Computed values

crystal & system & method & remark & result \\
\hline
atomic H adsorbed on Co/Si-terminated CoSi(100) precovered with 3.4 CH2CHCH2 per nm² & 1.17 nm² cell & optB88-vdW//rev-vdW-DF2 & the same calculation in rev-vdW-DF2 missed its lab check on clean surfaces & formation energy relative to H$_2$(g) -0.12 eV; change in E$_{ads}$ with respect to the pristine surface (positive = less strongly bound) 0.08 eV \\
V_Si near the interface in SiO$_2$/4H-SiC model 4, with SiO$_2$ on both polar faces & 1.3 Å into the 4H-SiC from interface 2, the C face, (000-1), of 4H-SiC against SiO2, at a site bonded to 4 C, Fermi level at the VBM of 4H-SiC, against Si & HISS & one site in one model; the defect moves or rebonds away from this site; not checked against measurements & formation energy, charge state -1 7.18 eV; formation energy, charge state -2 11.18 eV \\
Al(CH$_2$CHCH$_2$)(CH$_3$) on Al-terminated Ni$_2$Al$_3$(10-11) & - & r2SCAN+rVV10//rev-vdW-DF2 & the same calculation in rev-vdW-DF2 missed its lab check & formation energy, ΔE$_{form}$, using solid Al, CH$_4$ gas and H$_2$ gas as references 2.50 eV \\
interstitial O near the interface of SiO2 on Si0.5Ge0.5(001) strained to Si & 0.8 Å into the Si0.5Ge0.5 from interface 2, bonded to 2 Si at charge 0, bonded to 2 Si at charge -2, Fermi level at the VBM of Si0.5Ge0.5, against O2 molecules & r²SCAN & one site in one model; the defect moves or rebonds away from this site; its depth differs with its charge; not checked against measurements & formation energy, charge state -1 -1.64 eV; formation energy, charge state -2 -1.14 eV \\
Si vacancy near the Al$_2$O$_3$/Si(001) interface & 8.6 Å inside the Si at interface 1, the upper (001) face against Al$_2$O$_3$, a site bonded to 4 Si, Fermi level at Si VBM, with Si as reservoir & HSE06 & one site in one model; a nearby site is lower; a lower state of another sort isn't counted; not checked against measurements & formation energy, charge state +2 4.17 eV; formation energy, charge state +1 3.88 eV; formation energy, charge state 0 4.06 eV \\
V_O near the a-La$_2$O$_3$/a-SiO$_2$ interface & d = 0.1 Å from interface 2 into a-SiO$_2$, first shell 2 La / 1 Si, E$_F$ = E$_V$ (a-La$_2$O$_3$), μ ref. O$_2$ molecule & r²SCAN & one site in one model; not converged with the cell's size; not checked against measurements & formation energy, charge state +1 3.44 eV; formation energy, charge state 0 5.43 eV \\
Al(C$_2$H$_5$)(acac)* on Al-terminated NiAl(100) & acac: acetylacetonate & optB88-vdW//rev-vdW-DF2 & the same calculation in rev-vdW-DF2 missed its lab check & formation energy ΔE$_f$ with respect to solid aluminum and gaseous CH$_4$, H$_2$O and H$_2$ 1.32 eV \\
Zn_Hf defect near the interface between amorphous HfO$_2$ and the amorphous InGa$_3$Zn$_2$O$_8$ beneath it & site 2.5 Å deep on the a-HfO$_2$ side of interface 2, coordinated by 6 O, E$_F$ = E$_{VBM}$(a-InGa$_3$Zn$_2$O$_8$), μ_Zn and μ_Hf from bulk hcp Zn and hcp Hf & r²SCAN & one site in one model; includes a wider rearrangement of the stack; not checked against measurements & formation energy, charge state +3 7.57 eV; formation energy, charge state +2 7.73 eV; formation energy, charge state +1 8.40 eV \\
interstitial In near the a-HfO$_2$/a-In$_3$GaZn$_2$O$_8$ interface & 2.3 Å into the amorphous In3GaZn2O8 from interface 1, bonded to 5 O at charge +3, bonded to 1 In + 4 O at charge +1, Fermi level at the VBM of amorphous In3GaZn2O8, against tetragonal In & r²SCAN & one site in one model; includes a wider rearrangement of the stack; not checked against measurements & formation energy, charge state +3 -3.45 eV; formation energy, charge state +1 -0.58 eV \\
single F-for-O substitution in an amorphous InGaZnO$_4$ model obtained by cooling at 270 K ps⁻¹ & O site coordinated by two Ga (1.88, 2.22 Å) and two In (2.18, 2.30 Å) in the pristine host, Fermi level at CBM, relative to ½F$_2$ and ½O$_2$ & HSE06 & a learned potential made the glass; not checked against measurements; one site in one model; may include the glass's own relaxation; includes a lasting rearrangement of the glass & formation energy of the defect in the -1 charge state -0.42 eV \\
Ga vacancy point defect near the junction of InP(001) and In$_{0.5}$Ga$_{0.5}$As lattice-coherent with it in the plane & 8.1 Å into the In0.5Ga0.5As from interface 1, at a site bonded to 4 As, Fermi level at the VBM of In0.5Ga0.5As, against α-Ga & HISS & one site in one model; the defect moves or rebonds away from this site; a hybrid's energy for a metal is a doubtful reference; not checked against measurements & formation energy, charge state +3 3.02 eV; formation energy, charge state +2 3.39 eV; formation energy, charge state 0 4.13 eV \\
SiH3SiHSiH3 adsorbed on Si-terminated TaSi2(10-12) precovered with 9.2 Cl per nm² & 1.53 nm² cell & rev-vdW-DF2 & this method missed its lab check on clean surfaces; the surface itself rearranges; the layer rearranges into a higher form than its reference, and a lower one may exist; the layer has a lower arrangement that the search missed; may include a further rebuilding of the surface; the layer is metastable & energy of formation from SiH$_4$(g) and H$_2$(g) 0.48 eV \\
zirconium on the silicon site near the interface of o-Hf$_{0.5}$Zr$_{0.5}$O$_2$(100) on a-SiO$_2$ & 1.1 Å into the amorphous SiO2 from interface 1, at a site bonded to 4 O, Fermi level at the VBM of orthorhombic Hf0.5Zr0.5O2, against hcp Zr and Si & HISS & one site in one model; a hybrid's energy for a metal is a doubtful reference; not checked against measurements & formation energy, charge state +2 -4.85 eV; formation energy, charge state +1 -2.44 eV; formation energy, charge state 0 -1.15 eV; formation energy, charge state -1 5.09 eV \\
nitrogen substituting for oxygen in amorphous gallium zinc oxide with Ga:Zn = 1:2 & mean over 3 sites with 4 Zn around the defect's anion, Fermi level at the conduction band minimum, against ½N2 and ½O2 & HSE06 & a learned potential made the glass; not checked against measurements, and a related check on crystals missed; a single hole may be bound too weakly & formation energy of the defect in the 0 charge state 4.67 eV \\
interstitial H near the Ge(001)/Al$_2$O$_3$ interface & 2.2 Å into the amorphous Al2O3 from interface 2, the lower (001) face of Ge against Al2O3, bonded to 1 O at charge +1, bonded to 1 O at charge -1, Fermi level at the VBM of Ge, against H2 molecules & HSE06 & one site in one model; the H stays a proton, with its electrons on the stack's own atoms; not checked against measurements & formation energy, charge state 0 0.04 eV; formation energy, charge state -1 0.25 eV \\
CH$_2$CH(ads) on Ir(100) & - & optB88-vdW//rev-vdW-DF2 & the same calculation in rev-vdW-DF2 missed its lab check; some starts fell apart, so it may be short-lived & energy of formation from CH$_4$(g) and H$_2$(g) 1.05 eV \\
CH on the Al-terminated CuAl$_2$(001) slab (θ phase, initial N adatom density 5.5 per nm²) & A = 1.46 nm² & rev-vdW-DF2 & this method missed its lab check on clean surfaces; the surface itself rearranges & energy of formation from CH$_4$(g) and H$_2$(g) 0.55 eV; change in E$_{ads}$ with respect to the pristine surface (positive = less strongly bound) -0.19 eV \\
Hf on Si's site near the interface of monoclinic HfO2(001) on amorphous SiO2 & 2.6 Å into the amorphous SiO2 from interface 2, at a site bonded to 4 O, Fermi level at the VBM of monoclinic HfO2, against hcp Hf and Si & HISS & one site in one model; a hybrid's energy for a metal is a doubtful reference; not checked against measurements & formation energy, charge state 0 -0.64 eV \\
cyclic surface species cyclo[CH(SiI)CHCHCHCH] on the mixed cobalt/silicon-terminated CoSi$_2$(110) face & - & r2SCAN+rVV10//rev-vdW-DF2 & the same calculation in rev-vdW-DF2 missed its lab check & formation energy referenced to gas-phase HI, SiH$_4$, CH$_4$ and H$_2$ 3.90 eV \\
SiIOH adsorbed on Mo/Si-terminated tetragonal MoSi2(110) & - & rev-vdW-DF2 & this method missed its lab check; some starts fell apart, so it may be short-lived & formation energy referenced to gas-phase H$_2$O, SiH$_4$, HI and H$_2$ -2.97 eV \\
interstitial O near the interface of SiO2 on the polar faces of Al0.25Ga0.75N & 5.7 Å into the amorphous SiO2 from interface 2, the N face, (000-1), of Al0.25Ga0.75N against SiO2, bonded to 1 O + 1 Si at charge +1, bonded to 1 Ga + 1 Si at charge -2, Fermi level at the VBM of Al0.25Ga0.75N, against O2 molecules & HISS & one site in one model; not checked against measurements & formation energy, charge state +1 0.66 eV; formation energy, charge state 0 1.41 eV \\
HCO on N(CH$_3$)$_2$/Mo(110) at a precoverage of 2.7 N(CH$_3$)$_2$/nm² & A = 1.12 nm² & rev-vdW-DF2 & this method missed its lab check on clean surfaces & formation energy taking CH$_4$(g), H$_2$O(g) and H$_2$(g) as reference states 0.15 eV; change in E$_{ads}$ with respect to the pristine surface (positive = less strongly bound) -0.04 eV \\
CH$_3$CH(CH$_2$)CH$_3$ on Al/Cu-terminated η2-CuAl(001) (axis setting b < c < a) & - & rev-vdW-DF2 & this method missed its lab check & energy of formation from CH$_4$(g) and H$_2$(g) 1.69 eV \\
TiBr adsorbed on the (131) surface of C54-phase TiSi$_2$ with mixed Si/Ti termination (lattice parameters a < b < c) & - & r2SCAN+rVV10//rev-vdW-DF2 & the same calculation in rev-vdW-DF2 missed its lab check & formation energy, ΔE$_{form}$, using solid Ti, HBr gas and H$_2$ gas as references -2.65 eV \\
O vacancy near the HfO$_2$/Ga-terminated GaAs(001) interface & 4.4 Å into the amorphous HfO2 from interface 2, the lower cation-terminated (001) face of GaAs against HfO2, at a site bonded to 3 Hf, Fermi level at the VBM of GaAs, against O2 molecules & r²SCAN & one site in one model; a lower structure may be missing; not checked against measurements & formation energy, charge state +2 3.80 eV \\
single hydrogen atom at an oxygen vacancy site in amorphous In-Ga-Sn oxide, cation ratio In:Ga:Sn = 1:1:1 & mean across sites, E$_F$ at CBM, reservoirs ½O$_2$ and ½H$_2$ & HSE06 & a learned potential made the glass; not checked against measurements; some of its traps are shallow in r2SCAN, and may ionise in a larger cell; at some sites another trap is over 1 eV lower & formation energy of the defect in the -1 charge state 4.77 eV \\
vacancy on a W site near the interface of amorphous HfO$_2$ on monolayer WSe$_2$ & 3.2 Å into the monolayer WSe2 from interface 2, at a site bonded to 6 Se, Fermi level at the VBM of monolayer WSe2, against bcc W & HISS & one site in one model; a broken-symmetry spin state; a hybrid's energy for a metal is a doubtful reference; not checked against measurements & formation energy, charge state -2 6.78 eV \\
Ni(CH2CHCH2)Cp adsorbed on Ni-terminated δ-Ni2Si(100) (axes b < a < c) precovered with 13.4 Si per nm² & 1.05 nm² cell & RPBE//rev-vdW-DF2 & the same calculation in rev-vdW-DF2 missed its lab check on clean surfaces & E$_f$ relative to CpNi(allyl)(g) -0.98 eV \\
near-interface H_i at the GaN(1-100)/Si$_3$N$_4$ interface & 3.4 Å into the amorphous Si3N4 from interface 2, bonded to 1 N at charge +1, bonded to 1 Si at charge -1, Fermi level at the VBM of GaN, against H2 molecules & r²SCAN & one site in one model; not converged with the cell's size; not checked against measurements & formation energy, charge state +1 -2.65 eV \\
interstitial O near the interface of Al2O3 on cation-terminated In0.5Ga0.5As(001) & 5.8 Å into the amorphous Al2O3 from interface 1, the upper cation-terminated (001) face of In0.5Ga0.5As against Al2O3, bonded to 2 Al + 1 O at charge 0, bonded to 3 Al at charge -2, Fermi level at the VBM of In0.5Ga0.5As, against O2 molecules & HSE06 & one site in one model; not checked against measurements & formation energy, charge state 0 1.19 eV \\
Al(CH3CH(CH2)CH3)2Cp adsorbed on Al-terminated D023-ZrAl3(110) & - & r2SCAN+rVV10//rev-vdW-DF2 & the same calculation in rev-vdW-DF2 missed its lab check; some starts fell apart, so it may be short-lived & formation energy relative to gas-phase Al(CH$_3$CH(CH$_2$)CH$_3$)2Cp -1.34 eV; formation energy, ΔE$_{form}$, using solid Al, CH$_4$ gas and H$_2$ gas as references 10.92 eV \\
c-C(CH$_2$CH$_3$)CH(O)CHCHCH/Rh(100) & - & r2SCAN+rVV10//rev-vdW-DF2 & the same calculation in rev-vdW-DF2 missed its lab check & formation energy taking CH$_4$(g), H$_2$O(g) and H$_2$(g) as reference states 5.68 eV \\